First-principles data

Task: estimate the r2SCAN+SOC result for mobile electrons in K4ZnAs2 in R-3m, no. 166.
Answer: thermoelectric power (TEP) at 300 K with doping of 1e+18 per cubic centimetre -326 μV/K, thermoelectric power (TEP) at 300 K with doping of 1e+19 per cubic centimetre -146 μV/K and thermoelectric power (TEP) at 300 K with doping of 1e+20 per cubic centimetre -40 μV/K

Task: estimate the HSE06+SOC result for mobile electrons in Ca2Ga2SiO6(OH)2 in I-42m, no. 121.
Answer: thermoelectric power (TEP) at 300 K with doping of 1e+18 per cubic centimetre -392 μV/K, thermoelectric power (TEP) at 300 K with doping of 1e+19 per cubic centimetre -202 μV/K and thermoelectric power (TEP) at 300 K with doping of 1e+20 per cubic centimetre -63 μV/K

Task: estimate the HSE06+SOC result for mobile electrons in Li4(BH4)(NH2)3 in I2_13, no. 199.
Answer: thermoelectric power (TEP) at 300 K with doping of 1e+18 per cubic centimetre -433 μV/K, thermoelectric power (TEP) at 300 K with doping of 1e+19 per cubic centimetre -240 μV/K, thermoelectric power (TEP) at 300 K with doping of 1e+20 per cubic centimetre -84 μV/K and thermoelectric power (TEP) at 300 K with doping of 1e+21 per cubic centimetre -17 μV/K

Task: estimate the r2SCAN+SOC result for electrons in SrCa2BN3 in P4/mmm (remark: The undoped crystal's own electrons and holes change the coefficient by 10 μV/K or more up to 10¹⁸ per cm³ at 600 K and up to 10¹⁹ at 900 K, and the second set's often at heavier doping and lower temperature too. Those values hang on the gap, and on giving electrons and holes the same relaxation time. r2SCAN usually makes a gap too narrow. HSE06 gives these bands a gap of 0.87 eV).
Answer: thermoelectric power (TEP) at 300 K with doping of 1e+18 per cubic centimetre -375 μV/K, thermoelectric power (TEP) at 300 K with doping of 1e+19 per cubic centimetre -188 μV/K and thermoelectric power (TEP) at 300 K with doping of 1e+20 per cubic centimetre -57 μV/K

Task: estimate the HSE06+SOC result for electrons in Cu3AsS4 in P-43m.
Answer: thermoelectric power (TEP) at 300 K with doping of 1e+18 per cubic centimetre 35 μV/K, thermoelectric power (TEP) at 300 K with doping of 1e+19 per cubic centimetre 34 μV/K, thermoelectric power (TEP) at 300 K with doping of 1e+20 per cubic centimetre 30 μV/K and thermoelectric power (TEP) at 300 K with doping of 1e+21 per cubic centimetre -9 μV/K

Task: estimate the HSE06+SOC result for p-type transport in Ga5P3Se3 in Pmm2, no. 25.
Answer: thermoelectric power (TEP) at 300 K with doping of 1e+18 per cubic centimetre 520 μV/K, thermoelectric power (TEP) at 300 K with doping of 1e+19 per cubic centimetre 322 μV/K, thermoelectric power (TEP) at 300 K with doping of 1e+20 per cubic centimetre 130 μV/K and thermoelectric power (TEP) at 300 K with doping of 1e+21 per cubic centimetre 24 μV/K

Q: What does r2SCAN+SOC give for p-type transport in Ag2PbO2 in C2/c, no. 15?
A: The thermoelectric power (TEP) at 300 K with doping of 1e+18 per cubic centimetre is 632 μV/K, the thermoelectric power (TEP) at 300 K with doping of 1e+19 per cubic centimetre is 434 μV/K, the thermoelectric power (TEP) at 300 K with doping of 1e+20 per cubic centimetre is 240 μV/K and the thermoelectric power (TEP) at 300 K with doping of 1e+21 per cubic centimetre is 68 μV/K.

Task: estimate the r2SCAN+SOC result for holes in BaLa2PdO5 in P4/mbm.
Answer: thermoelectric power (TEP) at 300 K with doping of 1e+18 per cubic centimetre 741 μV/K, thermoelectric power (TEP) at 300 K with doping of 1e+19 per cubic centimetre 542 μV/K, thermoelectric power (TEP) at 300 K with doping of 1e+20 per cubic centimetre 345 μV/K and thermoelectric power (TEP) at 300 K with doping of 1e+21 per cubic centimetre 153 μV/K

Task: estimate the r2SCAN+SOC result for holes in CsZn2(BO3)Cl2 in R32.
Answer: thermoelectric power (TEP) at 300 K with doping of 1e+18 per cubic centimetre 668 μV/K, thermoelectric power (TEP) at 300 K with doping of 1e+19 per cubic centimetre 470 μV/K, thermoelectric power (TEP) at 300 K with doping of 1e+20 per cubic centimetre 272 μV/K and thermoelectric power (TEP) at 300 K with doping of 1e+21 per cubic centimetre 89 μV/K

Q: What does HSE06+SOC give for electrons in CdSiAsP in Cc?
A: The thermoelectric power (TEP) at 300 K with doping of 1e+18 per cubic centimetre is -364 μV/K, the thermoelectric power (TEP) at 300 K with doping of 1e+19 per cubic centimetre is -178 μV/K, the thermoelectric power (TEP) at 300 K with doping of 1e+20 per cubic centimetre is -60 μV/K and the thermoelectric power (TEP) at 300 K with doping of 1e+21 per cubic centimetre is -42 μV/K.

Task: estimate the HSE06+SOC result for electrons in Ca3(BO3)As in P63/mmc.
Answer: thermoelectric power (TEP) at 300 K with doping of 1e+18 per cubic centimetre -338 μV/K, thermoelectric power (TEP) at 300 K with doping of 1e+19 per cubic centimetre -155 μV/K, thermoelectric power (TEP) at 300 K with doping of 1e+20 per cubic centimetre -66 μV/K and thermoelectric power (TEP) at 300 K with doping of 1e+21 per cubic centimetre -53 μV/K

Q: What does r2SCAN+SOC give for p-type transport in LaAg(CO3)2 in C2/c, no. 15 (remark: The holes are so heavy that they may hop rather than move in bands, which the calculation assumes)?
A: The thermoelectric power (TEP) at 300 K with doping of 1e+18 per cubic centimetre is 826 μV/K, the thermoelectric power (TEP) at 300 K with doping of 1e+19 per cubic centimetre is 628 μV/K, the thermoelectric power (TEP) at 300 K with doping of 1e+20 per cubic centimetre is 429 μV/K and the thermoelectric power (TEP) at 300 K with doping of 1e+21 per cubic centimetre is 228 μV/K.

Q: What does r2SCAN+SOC give for p-type transport in TaS4 in C2/c, no. 15 (remark: The undoped crystal's own electrons and holes change the coefficient by 10 μV/K or more up to 10¹⁸ per cm³ at 600 K and up to 10¹⁹ at 900 K, and the second set's often at heavier doping and lower temperature too. Those values hang on the gap, and on giving electrons and holes the same relaxation time. r2SCAN usually makes a gap too narrow. HSE06 gives these bands a gap of 1.29 eV)?
A: The thermoelectric power (TEP) at 300 K with doping of 1e+18 per cubic centimetre is 612 μV/K, the thermoelectric power (TEP) at 300 K with doping of 1e+19 per cubic centimetre is 414 μV/K, the thermoelectric power (TEP) at 300 K with doping of 1e+20 per cubic centimetre is 220 μV/K and the thermoelectric power (TEP) at 300 K with doping of 1e+21 per cubic centimetre is 62 μV/K.

Task: estimate the r2SCAN+SOC result for mobile electrons in CaZrO3 in R3c, no. 161.
Answer: thermoelectric power (TEP) at 300 K with doping of 1e+18 per cubic centimetre -644 μV/K, thermoelectric power (TEP) at 300 K with doping of 1e+19 per cubic centimetre -446 μV/K, thermoelectric power (TEP) at 300 K with doping of 1e+20 per cubic centimetre -253 μV/K and thermoelectric power (TEP) at 300 K with doping of 1e+21 per cubic centimetre -104 μV/K

Task: estimate the r2SCAN+SOC result for electrons in alpha-Ca(BH4)2 in Fddd.
Answer: thermoelectric power (TEP) at 300 K with doping of 1e+18 per cubic centimetre -448 μV/K, thermoelectric power (TEP) at 300 K with doping of 1e+19 per cubic centimetre -254 μV/K, thermoelectric power (TEP) at 300 K with doping of 1e+20 per cubic centimetre -93 μV/K and thermoelectric power (TEP) at 300 K with doping of 1e+21 per cubic centimetre -18 μV/K

Task: estimate the HSE result for holes in ErAl3(BO3)4 in R32 (remark: The holes are so heavy that they may hop rather than move in bands, which the calculation assumes).
Answer: thermoelectric power (TEP) at 300 K with doping of 1e+18 per cubic centimetre 832 μV/K, thermoelectric power (TEP) at 300 K with doping of 1e+19 per cubic centimetre 634 μV/K, thermoelectric power (TEP) at 300 K with doping of 1e+20 per cubic centimetre 436 μV/K and thermoelectric power (TEP) at 300 K with doping of 1e+21 per cubic centimetre 237 μV/K

Q: What does r2SCAN+SOC give for mobile electrons in SrGeSe2 in Pmc2_1, no. 26 (remark: The undoped crystal's own electrons and holes change the coefficient by 10 μV/K or more up to 10¹⁸ per cm³ at 900 K, and the second set's often at heavier doping and lower temperature too. Those values hang on the gap, and on giving electrons and holes the same relaxation time. r2SCAN usually makes a gap too narrow. HSE06 gives these bands a gap of 1.07 eV)?
A: The thermoelectric power (TEP) at 300 K with doping of 1e+18 per cubic centimetre is -379 μV/K, the thermoelectric power (TEP) at 300 K with doping of 1e+19 per cubic centimetre is -190 μV/K and the thermoelectric power (TEP) at 300 K with doping of 1e+20 per cubic centimetre is -56 μV/K.

Task: estimate the HSE06+SOC result for holes in Cu2CdGeSeS3 in Cm.
Answer: thermoelectric power (TEP) at 300 K with doping of 1e+18 per cubic centimetre 541 μV/K, thermoelectric power (TEP) at 300 K with doping of 1e+19 per cubic centimetre 348 μV/K, thermoelectric power (TEP) at 300 K with doping of 1e+20 per cubic centimetre 183 μV/K and thermoelectric power (TEP) at 300 K with doping of 1e+21 per cubic centimetre 64 μV/K

Task: estimate the r2SCAN+SOC result for holes in Sr2YTaO6 in I4/m.
Answer: thermoelectric power (TEP) at 300 K with doping of 1e+18 per cubic centimetre 826 μV/K, thermoelectric power (TEP) at 300 K with doping of 1e+19 per cubic centimetre 628 μV/K, thermoelectric power (TEP) at 300 K with doping of 1e+20 per cubic centimetre 429 μV/K and thermoelectric power (TEP) at 300 K with doping of 1e+21 per cubic centimetre 230 μV/K

Task: estimate the r2SCAN+SOC result for p-type transport in BiTa3O9 in P2_1/m, no. 11.
Answer: thermoelectric power (TEP) at 300 K with doping of 1e+18 per cubic centimetre 655 μV/K, thermoelectric power (TEP) at 300 K with doping of 1e+19 per cubic centimetre 457 μV/K, thermoelectric power (TEP) at 300 K with doping of 1e+20 per cubic centimetre 262 μV/K and thermoelectric power (TEP) at 300 K with doping of 1e+21 per cubic centimetre 94 μV/K

Task: estimate the HSE06+SOC result for mobile electrons in 4H-SiC in P6_3mc, no. 186.
Answer: thermoelectric power (TEP) at 300 K with doping of 1e+18 per cubic centimetre -459 μV/K, thermoelectric power (TEP) at 300 K with doping of 1e+19 per cubic centimetre -265 μV/K and thermoelectric power (TEP) at 300 K with doping of 1e+21 per cubic centimetre -43 μV/K

Q: What does r2SCAN+SOC give for mobile electrons in MoNiP8 in P-31c, no. 163 (remark: The undoped crystal's own electrons and holes change the coefficient by 10 μV/K or more up to 10²⁰ per cm³ at 300 K, up to 10²¹ at 600 K and up to 10²¹ at 900 K, and the second set's often at heavier doping and lower temperature too. Those values, of which some even have their sign reversed, hang on the overlap, and on giving electrons and holes the same relaxation time. r2SCAN can close a real gap. HSE06 gives these bands no gap)?
A: The thermoelectric power (TEP) at 300 K with doping of 1e+18 per cubic centimetre is 10 μV/K, the thermoelectric power (TEP) at 300 K with doping of 1e+19 per cubic centimetre is 9 μV/K, the thermoelectric power (TEP) at 300 K with doping of 1e+20 per cubic centimetre is 1 μV/K and the thermoelectric power (TEP) at 300 K with doping of 1e+21 per cubic centimetre is -32 μV/K.

Task: estimate the r2SCAN+SOC result for holes in ZrPdGe in Pnma (remark: The undoped crystal's own electrons and holes change the coefficient by 10 μV/K or more up to 10²⁰ per cm³ at 300 K, up to 10²¹ at 600 K and up to 10²¹ at 900 K, and the second set's often at heavier doping and lower temperature too. Those values, of which some even have their sign reversed, hang on the overlap, and on giving electrons and holes the same relaxation time. HSE06 gives these bands no gap).
Answer: thermoelectric power (TEP) at 300 K with doping of 1e+18 per cubic centimetre -24 μV/K, thermoelectric power (TEP) at 300 K with doping of 1e+19 per cubic centimetre -23 μV/K, thermoelectric power (TEP) at 300 K with doping of 1e+20 per cubic centimetre -4 μV/K and thermoelectric power (TEP) at 300 K with doping of 1e+21 per cubic centimetre 56 μV/K

Task: estimate the r2SCAN+SOC result for mobile electrons in Cu3TaTe3Se in R3m, no. 160 (remark: The undoped crystal's own electrons and holes change the coefficient by 10 μV/K or more up to 10¹⁸ per cm³ at 900 K, and the second set's often at heavier doping and lower temperature too. Those values hang on the gap, and on giving electrons and holes the same relaxation time. r2SCAN usually makes a gap too narrow. HSE06 gives these bands a gap of 1.60 eV).
Answer: thermoelectric power (TEP) at 300 K with doping of 1e+18 per cubic centimetre -621 μV/K, thermoelectric power (TEP) at 300 K with doping of 1e+19 per cubic centimetre -423 μV/K, thermoelectric power (TEP) at 300 K with doping of 1e+20 per cubic centimetre -229 μV/K and thermoelectric power (TEP) at 300 K with doping of 1e+21 per cubic centimetre -69 μV/K